Simulation summary

At the SCAN level, CaPtGeSi₂ (space group I4mm) (with the lattice vectors of CaNiGeSi₂) shows a N(E) within ~0.2 eV of E_F of 0.233 states/eV per atom.
At the optB88-vdW level, intermetallic Pd₇Au (space group Fm3̄m) shows a N(E) within ~0.2 eV of E_F of 1.802 states/eV per atom.
At the vdW-DF-C09 level, NbReSeTe3 (space group P3m1) shows a N(E) within ~0.2 eV of E_F of 0.811 states/eV per atom.
According to SCAN+rVV10, Zr₄CN₃ (space group R3̄m) (applied [0001]–[11̄00] shear of +4.5%) has a N(E) within ~0.2 eV of E_F of 0.287 states/eV per atom.
At the r²SCAN level, Y3CoAl3Sn2 (space group P-62m) shows a N(E) within ~0.2 eV of E_F of 0.327 states/eV per atom.
At the AM05 level, lanthanum platinum selenide (La₂PtSe) (space group R3̄m) shows a N(E) within ~0.2 eV of E_F of 0.634 states/eV per atom and a mean Fermi velocity ⟨v_F⟩ of 2.774 10⁵ m/s.
At the r²SCAN level, 1T-vanadium disulfide (space group P3̄m1) (applied [112̄0]–[0001] shear of +2.25%) shows a N(E) within ~0.2 eV of E_F of 0.337 states/eV per atom, a mean Fermi velocity ⟨v_F⟩ of 1.500 10⁵ m/s, a spin polarisation near the Fermi level of 69.45 % and a maximum local spin moment of 1.093 Bohr magnetons.
According to GGA-PBEsol, intermetallic Mo₂Co₃Cu (space group P6̄m2) (remark: doubtful: two programs disagree under PBEsol) has a N(E) within ~0.2 eV of E_F of 0.939 states/eV per atom.
At the HSE level, Zr4W (space group I4/m) (on the lattice of Ta4W) shows a N(E) within ~0.2 eV of E_F of 0.831 states/eV per atom.
At the r2SCAN+SOC level, Cu2HgSnSe2Te2 (space group Fmm2) shows a N(E) within ~0.2 eV of E_F of 0.067 states/eV per atom.
According to r²SCAN, intermetallic CaYPt₂ (space group P4/mmm) has a N(E) within ~0.2 eV of E_F of 0.411 states/eV per atom and a mean Fermi velocity ⟨v_F⟩ of 7.285 10⁵ m/s.
According to optB86b-vdW, cadmium mercury oxide (Cd₃HgO₄) (space group Pm3̄m) has a N(E) within ~0.2 eV of E_F of 0.123 states/eV per atom.
According to HISS+SOC, intermetallic Nb₄Ru₃Mo₂ (space group P3̄m1) (remark: doubtful: the average over energy may be far from the value at the Fermi level itself, and can even change the other way) has a N(E) within ~0.2 eV of E_F of 0.525 states/eV per atom.
At the r²SCAN level, intermetallic BaMgCu (space group P4/nmm) shows a N(E) within ~0.2 eV of E_F of 0.726 states/eV per atom, an orientationally averaged unscreened plasma frequency of 4.061 eV, an in-plane Drude plasma frequency of 4.458 eV, an ω_p ∥ c of 3.119 eV, an orientationally averaged ρλ figure of merit of 15.82 10⁻¹⁶ Ω m² and a ρ_0λ within the basal plane of 13.50 10⁻¹⁶ Ω m².
At the DFT-LDA level, Sc2NbSi2 (space group P4/mbm) shows a N(E) within ~0.2 eV of E_F of 0.741 states/eV per atom.
According to DFT-LDA, MoP₂ (molybdenum diphosphide) (space group Cmc2₁) (biaxial ε_∥ = +1%, (100) plane) has a N(E) within ~0.2 eV of E_F of 0.163 states/eV per atom, a strain-induced change in total energy of 3.653 meV per atom and an average in-plane normal stress (+ tensile, − compressive) of 4.154 GPa.